Calculations on an O atom (bonded to 4 Al at 1.90 to 1.96 Å; 6.5 Å into the amorphous Al2O3 from the interface) in a stack of monolayer MoS2 capped with amorphous Al2O3 with HSE06 ΔSCF on HSE06+D3(BJ) geometries (remark: atoms' shifts narrowly missed their lab check; one small model of the interface) yield an O 1s core-level shift with respect to the mean binding energy in the a-Al2O3 interior of 0.52 eV.
Calculations on an O atom (neighbours Ga at 1.85 Å (which has 4 O), Zn at 2.10 Å (4 O), Zn at 2.14 Å (5 O), In at 2.22 Å (4 O); 2.32 Å from the defect) at an O vacancy (charge 0; the missing O was bonded to 2 In, 1 Ga and 1 Zn; nearest metals In at 2.0 Å, In at 2.1 Å, Ga at 2.4 Å, Zn at 2.4 Å and In at 3.2 Å) in amorphous InGaZnO4 with r2SCAN ΔSCF (remark: not checked against measurements; a learned potential made the glass) yield an O 1s core-level binding energy shift relative to the O average in the defect-free film of 0.04 eV.
Calculations on an O atom (neighbours Ga at 1.84 Å (which has 4 O), Zn at 1.95 Å (4 O), Ga at 1.96 Å (5 O); 2.96 Å from the defect) at an O vacancy (charge 0; the missing O was bonded to 1 In, 1 Ga and 2 Zn; nearest metals In at 1.4 Å, Zn at 1.8 Å, Zn at 2.6 Å, Ga at 3.0 Å and Ga at 3.6 Å) in a-InGaZnO (In:Ga:Zn = 3:1:2) with HSE06 ΔSCF on r2SCAN geometries (remark: not checked against measurements; a learned potential made the glass) yield an O 1s core-level binding energy shift relative to the O average in the defect-free film of 0.25 eV.
Calculations on an O atom (neighbours In at 2.03 Å (which has 5 O), In at 2.09 Å (5 O), In at 2.19 Å (6 O); 2.68 Å from the defect) at an O vacancy (charge +2; the missing O was bonded to 3 In and 1 Ga; nearest metals Ga at 2.1 Å, In at 2.5 Å, In at 2.5 Å, In at 2.6 Å and Zn at 2.8 Å) in a-InGaZnO (In:Ga:Zn = 4:1:1) with r2SCAN ΔSCF (remark: not checked against measurements; a learned potential made the glass; without the cell's charged background, about 0.2 eV higher per unit of positive charge) yield an O 1s core-level binding energy shift relative to the O average in the defect-free film of -0.13 eV.
With r2SCAN ΔSCF on r2SCAN+rVV10 geometries, we obtain for an O atom (bonded to F and 2 Al of the surface) of reacted atomic O (turned into FO (with F from the slab, on Al)) on fluorinated α-Al2O3(0001), with 15.3 bridging F per nm² (coverage 0.73 per nm²) (remark: not checked against measurements; other products may be lower; less sure, as electrons probably drifted into a level that the hole pulls down) a XPS chemical shift of O 1s vs. O bonded to 2 H in H2O(g) of 0.54 eV and a final-state relaxation contribution to the O 1s chemical shift from oxygen bonded to 2 hydrogen atoms in the free H2O molecule of -2.78 eV.
Calculations on an O atom (bonded to 2 Al at 1.77 to 1.85 Å and 1 Zn at 2.09 Å; 0.8 Å into the amorphous Al2O3 from the interface) in a stack of amorphous Al2O3 layer on the ZnO(11-20) substrate with PBEsol ΔSCF on HSE06 geometries (remark: atoms' shifts narrowly missed their lab check; one small model of the interface; includes this model's interface dipole) yield an O 1s core-electron binding energy shift (ΔCEBE), with the ZnO interior average set to zero of 0.23 eV, an initial-state (IS) term of the O 1s core-level shift (CLS) with the mean line inside the ZnO set to zero of -0.50 eV and a core-hole screening contribution to the O 1s shift with respect to the average line in the interior of the ZnO of 0.73 eV.
With LAK ΔSCF on r2SCAN geometries, we obtain for an O atom (neighbours Ga at 1.80 Å (which has 4 O), Zn at 2.04 Å (5 O), In at 2.07 Å (6 O); 2.8 Å from the defect) at interstitial H (charge -1; as H on metal; nearest metals Zn at 1.7 Å, In at 1.8 Å, In at 2.4 Å, In at 3.1 Å and Zn at 3.6 Å) in amorphous In-Ga-Zn oxide (In:Ga:Zn = 2:1:2) (remark: not checked against measurements; a learned potential made the glass; usually not the lowest form at this charge; without the cell's charged background, about 0.2 eV higher per unit of positive charge) an O 1s core-level binding energy shift relative to the O average in the defect-free film of -0.86 eV.
Calculations on an O atom (bonded to 2 Si at 1.61 to 1.62 Å with an angle of 139°; 3.8 Å from the defect's centre; 3.0 Å into the amorphous SiO2 from the interface) at a Si dangling bond (backed by three Si, a centre of the Pb family) with added Cl (charge 0; 0.2 Å into the Si from the interface) in a stack of Si(001)–SiO2 interface model 3 with HSE06 ΔSCF (remark: atoms' shifts narrowly missed their lab check; one small model of the interface) yield an O 1s BE shift (reference: mean peak position inside the amorphous SiO2, defect absent) of -0.29 eV.
Calculations on O-site F complexed with Si-site Hf in quartz (O2Si) in P3_221, #154 (charge -1, atom: O with 1 Si at 1.60 Å and 1 Hf at 1.95 Å, 1.9 Å from the defect) with HSE06 ΔSCF on r2SCAN geometries (remark: such values missed their lab check) yield an O 1s core-level binding energy shift from the defect-free crystal of -2.08 eV.
Calculations on an O atom (bonded to 2 Si at 1.59 to 1.63 Å with an angle of 132°; 4.3 Å from the defect's centre; 0.9 Å into the amorphous SiO2 from the interface) at an O vacancy (charge -1; spin moment 1 μB; 2.7 Å into the amorphous SiO2 from the interface) in a stack of SiO2/Si3N4 with PBEsol ΔSCF on HSE06 geometries (remark: atoms' shifts narrowly missed their lab check; one small model of the interface; the mean of any spin-split line) yield a change in the same atom's O 1s binding energy on introducing the defect of -0.75 eV.
With PBEsol ΔSCF on HSE06 geometries, we obtain for an O atom (bonded to 2 Si at 1.62 to 1.65 Å with an angle of 139°; 3.3 Å from the defect's centre; 0.6 Å into the amorphous SiO2 from the Si/SiO2 interface at the channel's lower face) at a Si dangling bond (backed by three Si, a centre of the Pb family) (charge 0; spin moment 1 μB; 0.9 Å into the Si from the Si/SiO2 interface at the channel's lower face) in a stack of HfO2/SiO2/Si(110) (remark: atoms' shifts narrowly missed their lab check; one small model of the interface; the mean of any spin-split line) a change in the same atom's O 1s binding energy on introducing the defect of 0.01 eV.
Calculations on an O atom (bonded to Ru; one of 2 alike) of intact adsorbed RuO4 on Ru(0001), with a full layer of H in fcc hollows (coverage 0.99 per nm²) with r2SCAN ΔSCF on r2SCAN+rVV10 geometries (remark: not checked against measurements; at best metastable, as a reacted form is lower; a charge-transfer final state, so the main line may lie higher) yield an O 1s CLS vs. Ru-bonded O in gas-phase RuO4 (WF of the adsorbate-free surface added) of -5.10 eV and a final-state contribution to the O 1s core-level shift relative to O bonded to Ru in gas-phase RuO4, with the work function of the adsorbate-free surface added of -3.43 eV.
With r2SCAN ΔSCF on HSE06+D3(BJ) geometries, we obtain for an O atom (bonded to 2 Hf at 1.89 to 2.07 Å with an angle of 144°; 0.0 Å from the defect's centre; 2.0 Å into the amorphous HfO2 from the interface) at an O dangling bond (backed by one Hf) (charge -1; 2.0 Å into the amorphous HfO2 from the interface) in a stack of monolayer MoS2 capped with amorphous HfO2 (remark: atoms' shifts narrowly missed their lab check; one small model of the interface) an O 1s BE shift (reference: mean peak position inside the amorphous HfO2, defect absent) of -1.39 eV.
Calculations on an O atom (neighbours In at 2.16 Å (which has 5 O), In at 2.20 Å (5 O), In at 2.22 Å (5 O), In at 2.28 Å (6 O); 2.6 Å from the defect) at an O vacancy (charge +2; the missing O was bonded to 3 In; nearest metals In at 2.2 Å, In at 2.6 Å, In at 2.7 Å, In at 3.4 Å and In at 3.7 Å) in glassy In2O3 with LAK ΔSCF on r2SCAN geometries (remark: not checked against measurements; a learned potential made the glass; includes a lasting rearrangement of the glass; without the cell's charged background, about 0.2 eV higher per unit of positive charge) yield an O 1s core-level binding energy shift relative to the O average in the defect-free film of 0.85 eV.
Calculations on an O atom (bonded to 2 Si at 1.69 to 1.70 Å with an angle of 151°; 5.3 Å into the amorphous SiO2 from the interface) in a stack of SiO2 on 4H-SiC(1-100) with r2SCAN ΔSCF on HSE06 geometries (remark: atoms' shifts narrowly missed their lab check; one small model of the interface) yield an O 1s core-level shift with respect to the mean binding energy in the a-SiO2 interior of 0.35 eV.
Calculations on an O atom (neighbours Zn at 1.91 Å (which has 4 O), Zn at 1.96 Å (4 O), Zn at 2.00 Å (4 O), Zn at 2.11 Å (4 O); 3.46 Å from the defect) at an O vacancy holding one H (charge +1; as H on metal; the missing O was bonded to 4 Zn; nearest metals Zn at 2.1 Å, Zn at 2.3 Å, Zn at 2.4 Å, Zn at 2.6 Å and Zn at 3.3 Å) in a-InGaZnO (In:Ga:Zn = 1:1:4) with LAK ΔSCF on r2SCAN geometries (remark: not checked against measurements; a learned potential made the glass; includes a lasting rearrangement of the glass; without the cell's charged background, about 0.2 eV higher per unit of positive charge) yield an O 1s core-level binding energy shift relative to the O average in the defect-free film of 0.03 eV.
Calculations on Hf-site P in monoclinic HfO2 in P2_1/c, #14 (charge +1, atom: O with 1 P at 1.56 Å and 2 Hf at 2.26 to 2.27 Å, 1.6 Å from the defect) with HSE06 ΔSCF on r2SCAN geometries (remark: such values missed their lab check) yield an O 1s core-level shift relative to the same site in the perfect crystal of 2.26 eV and a ΔE_B(O 1s) relative to the perfect-crystal O site average of 2.00 eV.
With r2SCAN ΔSCF, we obtain for an O atom (of a hydroxyl; neighbours Ga at 1.93 Å (which has 4 O), Zn at 2.01 Å (5 O), In at 2.30 Å (6 O); H at 0.974 Å; 0.97 Å from the defect) at interstitial H (charge -1; as a hydroxyl; nearest metals Ga at 2.3 Å, Zn at 2.5 Å, In at 2.7 Å, In at 2.8 Å and Zn at 2.8 Å) in a-InGaZnO (In:Ga:Zn = 2:1:1) (remark: a learned potential made the glass; it may ionize in a larger cell; metals trap two of the electrons, and in HSE06 such forms are almost never as stable as charge +1; includes a lasting rearrangement of the glass; without the cell's charged background, about 0.2 eV higher per unit of positive charge) an O 1s core-level binding energy shift relative to the O average in the defect-free film of 2.30 eV.
Calculations on N-site O complexed with interstitial O in β-N4Si3 (charge -1, on the N site with 3 Si at 1.73 Å, atom: O with 2 Si at 1.61 to 1.93 Å, part of the defect) with HSE06 ΔSCF on r2SCAN geometries (remark: such values missed their lab check) yield an O 1s binding energy minus that of oxygen substituting for nitrogen in charge state +1 of -4.88 eV.
With RPBE ΔSCF on r2SCAN+rVV10 geometries, we obtain for an O atom (bonded to H and C) of intact adsorbed ethylene glycol on bare Cu(111) (coverage 1.14 per nm²) (remark: not checked against measurements) a core-level O 1s binding-energy shift (relative to O bonded to H and C in gaseous glycol, 1.43 Å from its heavy neighbour, after adding the adsorbate-free surface's work function) of -1.96 eV.
With r2SCAN ΔSCF, we obtain for Ga on Zr's site in monoclinic ZrO2 in P21/c (charge -1, atom: O with 3 Zr at 2.07 to 2.13 Å, 2.7 Å from the defect) (remark: such values missed their lab check) an O 1s core-level shift relative to the same site in the perfect crystal of -0.74 eV, a ΔE_B(O 1s) relative to the perfect-crystal O site average of -0.52 eV, an initial-state contribution to the O 1s core-level shift relative to the same site in the perfect crystal of -0.75 eV and a final-state contribution to the O 1s core-level shift relative to the same site in the perfect crystal of 0.01 eV.
Calculations on interstitial H in anatase O2Ti (charge +1, atom: O with 1 H at 0.98 Å and 3 Ti at 2.09 to 2.18 Å, 1.0 Å from the defect) with r2SCAN ΔSCF (remark: such values missed their lab check; r2SCAN's shift here is over 25% off that measured for like bonds) yield an O 1s core-level binding energy shift from the defect-free crystal of 1.84 eV, an O 1s initial-state CLS vs. defect-free bulk of 0.87 eV and a screening contribution to the O 1s binding-energy shift with respect to the pristine crystal of 0.97 eV.
Calculations on an O atom (bonded to 2 Hf at 2.04 to 2.05 Å and 1 La at 2.29 Å; bonded to the added La; 2.0 Å into the monoclinic HfO2 from the interface) at an O vacancy with 2 La in place of 2 Hf beside it (charge -1; spin moment 1 μB; 0.9 Å into the monoclinic HfO2 from the interface) in a stack of monoclinic HfO2(001) film on an amorphous SiO2 substrate with PBEsol ΔSCF on HSE06 geometries (remark: atoms' shifts narrowly missed their lab check; one small model of the interface; the mean of any spin-split line; includes a wider rearrangement of the stack) yield an O 1s XPS chemical shift from the mean line inside the monoclinic HfO2 layer of the defect-free stack of -0.74 eV.